Calculated properties

formula & space group & system & theory & remark & result \\
\hline
gaseous SiOClBr & - & name: bromochlorooxosilicon & binary-encounter-Bethe (BEB) theory on G0W0 levels//ωB97X-D3(BJ) & not checked against measurements & rate coefficient for ionization by electron impact (Maxwell–Boltzmann distribution, k_BT_e = 2 eV) 1.7e-16 m³/s; rate coefficient for ionization by electron impact (Maxwell–Boltzmann distribution, k_BT_e = 3 eV) 1.7e-15 m³/s; rate coefficient for ionization by electron impact (Maxwell–Boltzmann distribution, k_BT_e = 5 eV) 1.3e-14 m³/s; rate coefficient for ionization by electron impact (Maxwell–Boltzmann distribution, k_BT_e = 10 eV) 7.5e-14 m³/s \\
gaseous SiCpF2 & - & name: (cyclopentadienyl)difluorosilicon & r2SCAN-D4//ωB97X-D3(BJ) & not checked against measurements & adiabatic EA 2.06 eV; vertical detachment energy of the anion 2.80 eV \\
amorphous InGaZnO4 slab bearing 6.9 OH per square nanometer of surface & - & gain peak (mostly the antisymmetric deformation of CH3 bonded to C) in the infrared difference spectrum (after less before, reacting groups only, field normal to the surface, 20 cm-1 line width) of the step O-H* + Si(OEt)4 → O-Si(OEt)3* + EtOH, 1.2 nm² cell & r2SCAN+rVV10 & such values missed their lab check in r2SCAN+rVV10; one small patch, and a learned potential made the glass; the product may have lower forms & vibrational frequency in the harmonic approximation 1471 cm⁻¹ \\
fluorine diffusion from below toward the Ru(10-10) surface & - & 1.4 F atoms/nm², from its most stable site 2.15 to 4.3 Å deep to that up to 2.15 Å deep & r2SCAN+rVV10 on rescaled rev-vdW-DF2 geometries & not checked against measurements & overall ΔE‡ (no ZPE correction) 0.93 eV \\
Ru atom inserted into amorphous TiSi2O6 & - & charge +3, Fermi level at mid-gap, mean over cells' lowest sites & r²SCAN & not checked against measurements; a learned potential made the glass & solution energy relative to bulk Ru 3.18 eV; incorporation energy relative to an isolated Ru atom -3.10 eV \\
4H-SiC & P63mc & Tc on Si's site, 4H polytype, charge 0, spin 1/2, on the quasi-cubic site of Si, about C1 symmetry, nucleus: Tc with 4 C at 1.97 to 2.04 Å, part of the defect and with the most spin & PBEsol on HSE06 geometries & not checked against measurements & e²qQ/h of ⁹⁹Tc -31.0 MHz \\
solid Ga2(C5H9O2)2(C4H9)4 (C5H9O2 has SMILES [O-]CC1CCCO1, C4H9 has SMILES [CH2-]C(C)C) & - & molecular crystal, space group P-1, 1 formula unit per primitive cell, hypothetical packing copied from the Al analogue & rev-vdW-DF2 & this method missed its lab check on differences between like compounds; melting and decomposition are ignored; this method overstates metal-organics' vapor pressures, on average over tenfold; this functional's sublimation energies depend on the pseudopotentials & base-10 logarithm of the vapor pressure in Pa at 25 °C -8.2; base-10 logarithm of the vapor pressure in Pa at 150 °C 0.1; base-10 logarithm of the vapor pressure in Pa at 200 °C 2.3; base-10 logarithm of the vapor pressure in Pa at 250 °C 4.0; temperature for a sublimation pressure of 1 Torr 470 K \\
gaseous GeF4(PMe3) & - & name: tetrafluoro(trimethylphosphine)germanium & G0W0@ωB97X-D3(BJ)//ωB97X-D3(BJ) & not checked against measurements & negative of the energy of occupied level 14 relative to vacuum, counted from the highest, degenerate levels grouped 23.8 eV; negative of the energy of occupied level 15 relative to vacuum, counted from the highest, degenerate levels grouped 25.8 eV; negative of the energy of occupied level 16 relative to vacuum, counted from the highest, degenerate levels grouped 35.4 eV; negative of the energy of occupied level 17 relative to vacuum, counted from the highest, degenerate levels grouped 36.2 eV \\
aqueous oxidation of the Si-Ge bond of SiH2-Ge on an edge of a ten-atom cage cut from silicon and capped with H, as on a (100) face, with Si elsewhere (a cluster model of SiGe) by HO2⁻ & - & 3 further explicit waters, etchant at 1 mol/L, multistep oxidation & r2SCAN-D4/SMD//B3LYP-D4 & this method missed its lab check; the change with temperature is unreliable; ωB97M-V's barriers for Ge and SiGe are far above those from measured etch rates & per-bond log10 TST rate (rate in s⁻¹) for 1 M etchant at T = 80 °C 5.8 \\
YAG (yttrium aluminum garnet) & - & point defect Bi_Y & HSE & a further charge may be stable & highest stable charge state 2 e; lowest stable defect charge state 0.00 e \\
hexagonal lanthana & P-3m1 & N_O–V_La, charge +1, at a 4-fold site of O, C1 symmetry, local vibrational mode: the 2nd highest of 3, an asymmetric O-N-O stretch & HSE06 at r2SCAN's lattice & its lab check passed, but had no case like this & vibrational frequency in the harmonic approximation 928 cm⁻¹ \\
ordered Hf0.5Zr0.5O2 & Pc & Ga_Hf–Ti_Hf, polar orthorhombic phase, Hf and Zr in alternate (001) planes, charge 0, spin 1/2, about C1 symmetry, nucleus: O with 2 Hf at 2.06 to 2.13 Å and 1 Zr at 2.17 Å, 4.77 Å from the atom with the most spin & HSE & a lower, rearranged state exists & principal component of A(¹⁷O) with the smallest absolute value -0.46 MHz; principal component of A(¹⁷O) with the second-largest magnitude -0.62 MHz; largest-magnitude principal value of the ¹⁷O hyperfine tensor -15.5 MHz; core-polarisation term of the isotropic ¹⁷O HFCC 4.13 MHz \\
Hf0.5Zr0.5O2 (orthorhombic, (100) orientation) on SiO2 (amorphous) & - & Hf atom (bonded to 5 O at 1.94 to 2.16 Å; 2.3 Å from the defect's centre; 1.0 Å into the orthorhombic Hf0.5Zr0.5O2 from the interface) at an O vacancy (charge +2; 0.6 Å into the amorphous SiO2 from the interface) in a stack & r2SCAN ΔSCF on HSE06 geometries & atoms' shifts narrowly missed their lab check; one small model of the interface; the alloy is an ordered stand-in; includes a wider rearrangement of the stack; atoms move off their sites; the frozen core made Hf's shifts 21% too large in test molecules & ΔE_B(Hf 4f) relative to the mean defect-free o-Hf0.5Zr0.5O2 line 0.64 eV \\
a shorted capacitor of polar (Pca21) Hf0.5Zr0.5O2 (111) between Ru(0001) electrodes & - & 6 cation planes thick, ordered alloy, hcp Ru strained to fit the film, abrupt single-domain model, polarization counted from cubic fluorite, with Hf in place of all the outermost cations at its top interface, polarized toward the top interface & LDA on r2SCAN+rVV10 geometries & the same calculation in HSE06 missed its lab check & Φ_n (P pointing away from the interface) 1.50 eV; Schottky barrier for electrons Φ_Bn (P toward the contact) 1.59 eV; hole Schottky barrier height with polarization pointing away from the interface 2.46 eV; hole barrier height for polarization directed toward the interface 2.37 eV \\
α-AlF3(11-20) & - & reaction Al(C2H5)2* + F* + Zn(C2H5)2(g) → Al(C2H5)3* + ZnF(C2H5)(g) at a top Al atom (originally bonded to 5 F), 1.39 nm² cell & rev-vdW-DF2//r2SCAN+rVV10 & not checked against measurements; a state may be metastable & reaction energy of the ligand uptake step 1.31 eV \\
amorphous In-Ga oxide (In:Ga = 1:2) & - & Ga atom (bonded to 6 O; to 5 O without the defect; 3.04 Å from the defect) at an O vacancy (charge +2; the missing O was bonded to 1 In and 2 Ga; nearest metals Ga at 1.7 Å, Ga at 2.0 Å, In at 2.5 Å, Ga at 3.0 Å and Ga at 3.0 Å) & r²SCAN & not checked against measurements; a learned potential made the glass; without the cell's charged background, about 0.2 eV higher per unit of positive charge; with the core hole its sign may differ & initial-state contribution to the Ga 1s binding energy shift from the average over Ga atoms in the defect-free film -0.20 eV; change in the atom's initial-state Ga 1s binding energy on introducing the defect -0.22 eV \\